DFT results

| compound | case | theory | remark | result |
|---|---|---|---|---|
| amorphous Ga-Zn mixed oxide with a molar Ga-to-Zn ratio of 1:5 | O atom (neighbours Zn at 1.88 Å (which has 3 O), Ga at 1.94 Å (4 O), Zn at 2.13 Å (5 O), Zn at 2.15 Å (4 O); 2.12 Å from the defect) at an O vacancy (charge +2; the missing O was bonded to 4 Zn; nearest metals Zn at 1.9 Å, Zn at 2.0 Å, Zn at 2.3 Å, Zn at 2.4 Å and Ga at 2.9 Å), broadening = 1 eV, energy calibrated to expt. ZnO peak | r2SCAN with half a core hole | not checked against measurements; a learned potential made the glass | cross section at the 1st of 2 maxima in the O K-edge NEXAFS spectrum 1.25 Mb; cross section at the 2nd of 2 maxima in the O K-edge NEXAFS 0.67 Mb |
| a-InGaZnO (In:Ga:Zn = 1:1:2) | O atom (neighbours Ga at 1.87 Å (which has 4 O), In at 2.09 Å (5 O), In at 2.21 Å (7 O), Zn at 2.44 Å (5 O)), non-defective cell, melt-quench realization 5, spectrum broadened by 1 eV, photon energies calibrated using the experimental ZnO peak | r2SCAN with half a core hole | not checked against measurements; a learned potential made the glass | cross section at the 1st of 2 maxima in the O K-edge NEXAFS spectrum 0.61 Mb; cross section at the 2nd of 2 maxima in the O K-edge NEXAFS 1.30 Mb |
| a-InGaZnO (In:Ga:Zn = 1:3:6) | O atom (neighbours Ga at 1.82 Å (which has 4 O), Zn at 1.91 Å (4 O), Zn at 1.97 Å (4 O)), non-defective cell, melt-quench realization 6, spectrum broadened by 1 eV, photon energies calibrated using the experimental ZnO peak | r2SCAN with a full core hole | not checked against measurements; a learned potential made the glass | cross section at the 1st of 2 maxima in the O K-edge NEXAFS spectrum 1.05 Mb; cross section at the 2nd of 2 maxima in the O K-edge NEXAFS 0.41 Mb |
| a-InGaZnO (In:Ga:Zn = 4:2:3) | O atom (neighbours Ga at 1.83 Å (which has 4 O), Zn at 1.96 Å (4 O), In at 2.10 Å (5 O)), non-defective cell, melt-quench realization 6, spectrum broadened by 1 eV, photon energies calibrated using the experimental ZnO peak | LAK with a full core hole on r2SCAN geometries | not checked against measurements; a learned potential made the glass | cross section at the 1st of 4 maxima in the O K-edge NEXAFS spectrum 1.14 Mb; cross section at the 2nd of 4 maxima in the O K-edge NEXAFS 0.70 Mb; O K-edge absorption cross section at the 3rd of 4 peaks 0.45 Mb; σ_abs at the 4th of 4 O K-edge maxima 0.39 Mb |
| amorphous Ga2O3 | O atom (neighbours Ga at 1.85 Å (which has 4 O), Ga at 1.89 Å (5 O), Ga at 1.92 Å (5 O)), defect-free, quenched sample 6, 1 eV broadening, energy scale calibrated to ZnO's measured peak | r2SCAN with a full core hole | not checked against measurements; a learned potential made the glass | cross section at the 1st of 4 maxima in the O K-edge NEXAFS spectrum 1.02 Mb; cross section at the 2nd of 4 maxima in the O K-edge NEXAFS 0.79 Mb; O K-edge absorption cross section at the 3rd of 4 peaks 0.96 Mb; σ_abs at the 4th of 4 O K-edge maxima 0.42 Mb |
| a-InGaZnO (In:Ga:Zn = 2:1:2) | O atom (of a hydroxyl; neighbours Zn at 1.96 Å (which has 4 O), Zn at 2.01 Å (4 O), In at 2.28 Å (6 O); H at 0.981 Å; 0.98 Å from the defect) at interstitial H (charge +1; as a hydroxyl; nearest metals Zn at 2.5 Å, Zn at 2.5 Å, Ga at 2.5 Å, In at 2.7 Å and In at 3.2 Å), broadening = 1 eV, energy calibrated to expt. ZnO peak | r2SCAN with a full core hole | not checked against measurements; a learned potential made the glass | σ_peak of the O K-edge absorption (single peak) 1.60 Mb |
| amorphous Ga-Zn mixed oxide with a molar Ga-to-Zn ratio of 1:1 | O atom (neighbours Zn at 1.90 Å (which has 5 O), Zn at 1.94 Å (4 O), Zn at 1.95 Å (4 O)), non-defective cell, melt-quench realization 5, spectrum broadened by 1 eV, photon energies calibrated using the experimental ZnO peak | r2SCAN with half a core hole | not checked against measurements; a learned potential made the glass | cross section at the 1st of 3 maxima in the O K-edge NEXAFS spectrum 1.28 Mb; cross section at the 2nd of 3 maxima in the O K-edge NEXAFS 0.62 Mb; O K-edge absorption cross section at the 3rd of 3 peaks 0.50 Mb |
| a-InGaZnO (In:Ga:Zn = 1:2:1) | O atom (neighbours Ga at 1.83 Å (which has 4 O), Ga at 1.95 Å (6 O), Zn at 1.98 Å (5 O)), non-defective cell, melt-quench realization 8, spectrum broadened by 1 eV, photon energies calibrated using the experimental ZnO peak | r2SCAN with a full core hole | not checked against measurements; a learned potential made the glass | cross section at the 1st of 3 maxima in the O K-edge NEXAFS spectrum 1.14 Mb; cross section at the 2nd of 3 maxima in the O K-edge NEXAFS 0.78 Mb; O K-edge absorption cross section at the 3rd of 3 peaks 0.42 Mb |
| amorphous In-Zn mixed oxide with a molar In-to-Zn ratio of 2:1 | O atom (of a hydroxyl; neighbours Zn at 1.96 Å (which has 4 O), In at 2.30 Å (6 O), In at 2.30 Å (5 O); H at 0.975 Å; 0.98 Å from the defect) at interstitial H (charge +1; as a hydroxyl; nearest metals In at 2.6 Å, Zn at 2.6 Å, In at 2.7 Å, In at 2.7 Å and In at 3.0 Å), broadening = 1 eV, energy calibrated to expt. ZnO peak | LAK with a full core hole on r2SCAN geometries | not checked against measurements; a learned potential made the glass; includes a lasting rearrangement of the glass | cross section at the 1st of 4 maxima in the O K-edge NEXAFS spectrum 1.37 Mb; cross section at the 2nd of 4 maxima in the O K-edge NEXAFS 0.74 Mb; O K-edge absorption cross section at the 3rd of 4 peaks 0.60 Mb; σ_abs at the 4th of 4 O K-edge maxima 0.44 Mb |
| amorphous InGaZnO4 generated with a cooling rate of 270 K/ps | O atom (neighbours Ga at 1.83 Å (which has 4 O), Zn at 1.98 Å (4 O), In at 2.08 Å (5 O)), defect-free, quenched sample 8, rearranged to a lower-energy structure, broadened by 1 eV, energy axis aligned to the experimental ZnO peak | LAK with a full core hole on r2SCAN geometries | not checked against measurements; a learned potential made the glass | cross section at the 1st of 3 maxima in the O K-edge NEXAFS spectrum 1.28 Mb; cross section at the 2nd of 3 maxima in the O K-edge NEXAFS 0.61 Mb; O K-edge absorption cross section at the 3rd of 3 peaks 0.55 Mb |
| amorphous In-Zn oxide (In:Zn = 1:2) | O atom (neighbours Zn at 1.96 Å (which has 5 O), Zn at 1.97 Å (4 O), In at 2.13 Å (6 O), In at 2.25 Å (6 O)), defect-free, quenched sample 5, 1 eV broadening, energy scale calibrated to ZnO's measured peak | r2SCAN with half a core hole | not checked against measurements; a learned potential made the glass | cross section at the 1st of 4 maxima in the O K-edge NEXAFS spectrum 0.83 Mb; cross section at the 2nd of 4 maxima in the O K-edge NEXAFS 0.95 Mb; O K-edge absorption cross section at the 3rd of 4 peaks 0.85 Mb; σ_abs at the 4th of 4 O K-edge maxima 0.90 Mb |
| amorphous In-Ga-Zn oxide (In:Ga:Zn = 1:3:2) | O atom (neighbours Ga at 1.86 Å (which has 4 O), Ga at 2.04 Å (5 O), Zn at 2.14 Å (5 O), In at 2.41 Å (6 O); 2.33 Å from the defect) at an O vacancy (charge +2; the missing O was bonded to 2 Ga and 1 Zn; nearest metals Ga at 2.0 Å, Zn at 2.2 Å, Ga at 2.2 Å, Ga at 2.9 Å and Ga at 2.9 Å), 1 eV broadening, energy scale calibrated to ZnO's measured peak | r2SCAN with half a core hole | not checked against measurements; a learned potential made the glass | cross section at the 1st of 2 maxima in the O K-edge NEXAFS spectrum 1.30 Mb; cross section at the 2nd of 2 maxima in the O K-edge NEXAFS 0.91 Mb |
| amorphous In-Ga-Zn oxide (In:Ga:Zn = 1:4:1) | O atom (neighbours Ga at 1.83 Å (which has 4 O), Ga at 1.88 Å (5 O), In at 2.14 Å (5 O)), defect-free, quenched sample 2, 1 eV broadening, energy scale calibrated to ZnO's measured peak | r2SCAN with a full core hole | not checked against measurements; a learned potential made the glass | cross section at the 1st of 5 maxima in the O K-edge NEXAFS spectrum 1.22 Mb; cross section at the 2nd of 5 maxima in the O K-edge NEXAFS 0.75 Mb; O K-edge absorption cross section at the 3rd of 5 peaks 0.81 Mb; σ_abs at the 4th of 5 O K-edge maxima 0.50 Mb; σ_abs at the 5th of 5 O K-edge maxima 0.43 Mb |
| amorphous In2O3 (a-In2O3) | O atom (neighbours In at 2.10 Å (which has 5 O), In at 2.26 Å (6 O), In at 2.27 Å (6 O), In at 2.35 Å (6 O)), non-defective cell, melt-quench realization 7, spectrum broadened by 1 eV, photon energies calibrated using the experimental ZnO peak | r2SCAN with half a core hole | not checked against measurements; a learned potential made the glass | cross section at the 1st of 4 maxima in the O K-edge NEXAFS spectrum 1.28 Mb; cross section at the 2nd of 4 maxima in the O K-edge NEXAFS 0.72 Mb; O K-edge absorption cross section at the 3rd of 4 peaks 1.00 Mb; σ_abs at the 4th of 4 O K-edge maxima 0.41 Mb |
| a-InGaZnO (In:Ga:Zn = 3:2:1) | O atom (of a hydroxyl; neighbours Ga at 1.95 Å (which has 4 O), In at 2.20 Å (5 O), In at 2.35 Å (6 O); H at 0.990 Å; 0.99 Å from the defect) at interstitial H (charge +1; as a hydroxyl; nearest metals Ga at 2.4 Å, In at 2.5 Å, In at 2.8 Å, In at 2.9 Å and In at 3.0 Å), broadening = 1 eV, energy calibrated to expt. ZnO peak | LAK with a full core hole on r2SCAN geometries | not checked against measurements; a learned potential made the glass | σ_peak of the O K-edge absorption (single peak) 1.42 Mb |
| amorphous In-Ga mixed oxide with a molar In-to-Ga ratio of 1:1 | O atom (neighbours Ga at 1.94 Å (which has 4 O), Ga at 1.95 Å (4 O), Ga at 2.17 Å (5 O), In at 2.25 Å (5 O)), non-defective cell, melt-quench realization 8, spectrum broadened by 1 eV, photon energies calibrated using the experimental ZnO peak | r2SCAN with a full core hole | not checked against measurements; a learned potential made the glass | cross section at the 1st of 2 maxima in the O K-edge NEXAFS spectrum 1.59 Mb; cross section at the 2nd of 2 maxima in the O K-edge NEXAFS 0.85 Mb |
| a-InGaZnO (In:Ga:Zn = 2:2:1) | O atom (neighbours Ga at 1.86 Å (which has 4 O), Ga at 1.88 Å (4 O), In at 2.18 Å (5 O)), non-defective cell, melt-quench realization 6, spectrum broadened by 1 eV, photon energies calibrated using the experimental ZnO peak | r2SCAN with a full core hole | not checked against measurements; a learned potential made the glass | cross section at the 1st of 3 maxima in the O K-edge NEXAFS spectrum 1.00 Mb; cross section at the 2nd of 3 maxima in the O K-edge NEXAFS 1.06 Mb; O K-edge absorption cross section at the 3rd of 3 peaks 0.38 Mb |
| amorphous In-Ga oxide (In:Ga = 2:1) | O atom (neighbours Ga at 1.89 Å (which has 4 O), Ga at 1.89 Å (4 O), In at 2.27 Å (5 O), In at 2.47 Å (6 O)), defect-free, quenched sample 1, 1 eV broadening, energy scale calibrated to ZnO's measured peak | r2SCAN with half a core hole | not checked against measurements; a learned potential made the glass | cross section at the 1st of 3 maxima in the O K-edge NEXAFS spectrum 1.27 Mb; cross section at the 2nd of 3 maxima in the O K-edge NEXAFS 1.30 Mb; O K-edge absorption cross section at the 3rd of 3 peaks 0.36 Mb |
| a-InGaZnO (In:Ga:Zn = 2:3:1) | O atom (neighbours Ga at 1.84 Å (which has 4 O), Ga at 2.05 Å (5 O), Zn at 2.14 Å (5 O), Zn at 2.34 Å (4 O)), non-defective cell, melt-quench realization 3, spectrum broadened by 1 eV, photon energies calibrated using the experimental ZnO peak | r2SCAN with a full core hole | not checked against measurements; a learned potential made the glass | cross section at the 1st of 3 maxima in the O K-edge NEXAFS spectrum 1.49 Mb; cross section at the 2nd of 3 maxima in the O K-edge NEXAFS 0.52 Mb; O K-edge absorption cross section at the 3rd of 3 peaks 0.50 Mb |
| amorphous Ga-Zn mixed oxide with a molar Ga-to-Zn ratio of 5:1 | O atom (of a hydroxyl; neighbours Ga at 1.90 Å (which has 4 O), Ga at 1.90 Å (4 O); H at 0.969 Å; 0.97 Å from the defect) at interstitial H (charge +1; as a hydroxyl; nearest metals Ga at 2.5 Å, Ga at 2.5 Å, Ga at 2.8 Å, Zn at 3.1 Å and Zn at 3.3 Å), broadening = 1 eV, energy calibrated to expt. ZnO peak | r2SCAN with half a core hole | not checked against measurements; a learned potential made the glass | cross section at the 1st of 2 maxima in the O K-edge NEXAFS spectrum 1.27 Mb; cross section at the 2nd of 2 maxima in the O K-edge NEXAFS 1.28 Mb |
| amorphous In-Zn mixed oxide with a molar In-to-Zn ratio of 1:5 | O atom (neighbours Zn at 1.94 Å (which has 4 O), Zn at 1.95 Å (4 O), Zn at 2.02 Å (4 O), In at 2.23 Å (6 O); 3.99 Å from the defect) at an O vacancy (charge 0; the missing O was bonded to 2 In and 2 Zn; nearest metals In at 1.2 Å, Zn at 2.0 Å, In at 2.5 Å, Zn at 2.7 Å and Zn at 3.6 Å), broadening = 1 eV, energy calibrated to expt. ZnO peak | r2SCAN with half a core hole | not checked against measurements; a learned potential made the glass | cross section at the 1st of 3 maxima in the O K-edge NEXAFS spectrum 0.95 Mb; cross section at the 2nd of 3 maxima in the O K-edge NEXAFS 1.24 Mb; O K-edge absorption cross section at the 3rd of 3 peaks 0.48 Mb |
| a-InGaZnO (In:Ga:Zn = 10:1:1) | O atom (neighbours Zn at 2.06 Å (which has 5 O), In at 2.10 Å (5 O), In at 2.17 Å (6 O), In at 2.19 Å (6 O)), non-defective cell, melt-quench realization 5, spectrum broadened by 1 eV, photon energies calibrated using the experimental ZnO peak | r2SCAN with a full core hole | not checked against measurements; a learned potential made the glass | cross section at the 1st of 3 maxima in the O K-edge NEXAFS spectrum 1.01 Mb; cross section at the 2nd of 3 maxima in the O K-edge NEXAFS 0.63 Mb; O K-edge absorption cross section at the 3rd of 3 peaks 0.64 Mb |
| amorphous In-Zn oxide (In:Zn = 5:1) | O atom (neighbours In at 2.02 Å (which has 4 O), In at 2.12 Å (6 O), In at 2.18 Å (6 O)), defect-free, quenched sample 1, 1 eV broadening, energy scale calibrated to ZnO's measured peak | LAK with a full core hole on r2SCAN geometries | not checked against measurements; a learned potential made the glass | cross section at the 1st of 2 maxima in the O K-edge NEXAFS spectrum 0.85 Mb; cross section at the 2nd of 2 maxima in the O K-edge NEXAFS 0.77 Mb |
| amorphous In-Ga mixed oxide with a molar In-to-Ga ratio of 1:5 | O atom (neighbours Ga at 1.83 Å (which has 4 O), Ga at 1.85 Å (4 O), Ga at 1.98 Å (5 O)), non-defective cell, melt-quench realization 1, spectrum broadened by 1 eV, photon energies calibrated using the experimental ZnO peak | r2SCAN with half a core hole | not checked against measurements; a learned potential made the glass | σ_peak of the O K-edge absorption (single peak) 1.28 Mb |
| amorphous In-Ga-Zn oxide (In:Ga:Zn = 2:1:3) | O atom (neighbours Ga at 1.89 Å (which has 4 O), Zn at 1.96 Å (4 O), Zn at 2.07 Å (4 O), In at 2.38 Å (3 O); 3.18 Å from the defect) at an O vacancy (charge 0; the missing O was bonded to 2 In and 2 Zn; nearest metals In at 1.6 Å, Zn at 1.8 Å, In at 2.3 Å, Zn at 2.5 Å and Zn at 3.4 Å), 1 eV broadening, energy scale calibrated to ZnO's measured peak | r2SCAN with a full core hole | not checked against measurements; a learned potential made the glass | cross section at the 1st of 3 maxima in the O K-edge NEXAFS spectrum 1.15 Mb; cross section at the 2nd of 3 maxima in the O K-edge NEXAFS 0.63 Mb; O K-edge absorption cross section at the 3rd of 3 peaks 0.43 Mb |
| amorphous Ga-Zn mixed oxide with a molar Ga-to-Zn ratio of 1:2 | O atom (neighbours Ga at 1.80 Å (which has 4 O), Ga at 1.84 Å (5 O), Zn at 2.01 Å (4 O)), non-defective cell, melt-quench realization 4, spectrum broadened by 1 eV, photon energies calibrated using the experimental ZnO peak | r2SCAN with half a core hole | not checked against measurements; a learned potential made the glass | cross section at the 1st of 5 maxima in the O K-edge NEXAFS spectrum 1.00 Mb; cross section at the 2nd of 5 maxima in the O K-edge NEXAFS 1.02 Mb; O K-edge absorption cross section at the 3rd of 5 peaks 1.08 Mb; σ_abs at the 4th of 5 O K-edge maxima 0.68 Mb; σ_abs at the 5th of 5 O K-edge maxima 0.66 Mb |
| amorphous In-Zn mixed oxide with a molar In-to-Zn ratio of 1:1 | O atom (neighbours Zn at 1.93 Å (which has 4 O), In at 2.07 Å (6 O), In at 2.08 Å (6 O), In at 2.29 Å (6 O)), non-defective cell, melt-quench realization 7, spectrum broadened by 1 eV, photon energies calibrated using the experimental ZnO peak | LAK with a full core hole on r2SCAN geometries | not checked against measurements; a learned potential made the glass | cross section at the 1st of 4 maxima in the O K-edge NEXAFS spectrum 0.70 Mb; cross section at the 2nd of 4 maxima in the O K-edge NEXAFS 1.14 Mb; O K-edge absorption cross section at the 3rd of 4 peaks 0.59 Mb; σ_abs at the 4th of 4 O K-edge maxima 0.54 Mb |
| amorphous In-Ga-Zn oxide (In:Ga:Zn = 4:1:1) | O atom (of a hydroxyl; neighbours Ga at 1.98 Å (which has 4 O), Zn at 2.05 Å (4 O), In at 2.23 Å (6 O); H at 1.023 Å; 1.02 Å from the defect) at interstitial H (charge +1; as a hydroxyl; nearest metals Zn at 2.4 Å, Ga at 2.5 Å, In at 2.6 Å, In at 2.8 Å and In at 2.9 Å), 1 eV broadening, energy scale calibrated to ZnO's measured peak | r2SCAN with a full core hole | not checked against measurements; a learned potential made the glass | cross section at the 1st of 3 maxima in the O K-edge NEXAFS spectrum 0.91 Mb; cross section at the 2nd of 3 maxima in the O K-edge NEXAFS 1.11 Mb; O K-edge absorption cross section at the 3rd of 3 peaks 1.32 Mb |
| amorphous Ga-Zn mixed oxide with a molar Ga-to-Zn ratio of 2:1 | O atom (neighbours Ga at 1.82 Å (which has 4 O), Ga at 1.89 Å (5 O), Zn at 2.09 Å (4 O)), non-defective cell, melt-quench realization 3, spectrum broadened by 1 eV, photon energies calibrated using the experimental ZnO peak | r2SCAN with half a core hole | not checked against measurements; a learned potential made the glass | cross section at the 1st of 4 maxima in the O K-edge NEXAFS spectrum 1.15 Mb; cross section at the 2nd of 4 maxima in the O K-edge NEXAFS 0.90 Mb; O K-edge absorption cross section at the 3rd of 4 peaks 0.65 Mb; σ_abs at the 4th of 4 O K-edge maxima 0.60 Mb |
| amorphous In-Ga-Zn oxide (In:Ga:Zn = 3:1:1) | O atom (neighbours Zn at 1.89 Å (which has 4 O), In at 2.03 Å (5 O), In at 2.12 Å (5 O)), defect-free, quenched sample 5, 1 eV broadening, energy scale calibrated to ZnO's measured peak | LAK with a full core hole on r2SCAN geometries | not checked against measurements; a learned potential made the glass | cross section at the 1st of 3 maxima in the O K-edge NEXAFS spectrum 0.86 Mb; cross section at the 2nd of 3 maxima in the O K-edge NEXAFS 0.80 Mb; O K-edge absorption cross section at the 3rd of 3 peaks 0.56 Mb |
| amorphous In-Ga oxide (In:Ga = 3:1) | O atom (of a hydroxyl; neighbours In at 2.13 Å (which has 6 O), Ga at 2.20 Å (5 O), In at 2.25 Å (6 O); H at 0.974 Å; 0.97 Å from the defect) at interstitial H (charge +1; as a hydroxyl; nearest metals Ga at 2.2 Å, In at 2.6 Å, In at 2.6 Å, In at 2.7 Å and In at 2.7 Å), 1 eV broadening, energy scale calibrated to ZnO's measured peak | r2SCAN with a full core hole | not checked against measurements; a learned potential made the glass | cross section at the 1st of 5 maxima in the O K-edge NEXAFS spectrum 1.33 Mb; cross section at the 2nd of 5 maxima in the O K-edge NEXAFS 0.80 Mb; O K-edge absorption cross section at the 3rd of 5 peaks 0.70 Mb; σ_abs at the 4th of 5 O K-edge maxima 0.74 Mb; σ_abs at the 5th of 5 O K-edge maxima 0.59 Mb |
| a-InGaZnO (In:Ga:Zn = 1:1:4) | O atom (neighbours Zn at 1.93 Å (which has 4 O), Zn at 1.98 Å (5 O), Zn at 1.99 Å (4 O), Zn at 2.10 Å (5 O)), non-defective cell, melt-quench realization 5, spectrum broadened by 1 eV, photon energies calibrated using the experimental ZnO peak | r2SCAN with half a core hole | not checked against measurements; a learned potential made the glass | cross section at the 1st of 3 maxima in the O K-edge NEXAFS spectrum 1.23 Mb; cross section at the 2nd of 3 maxima in the O K-edge NEXAFS 1.06 Mb; O K-edge absorption cross section at the 3rd of 3 peaks 0.79 Mb |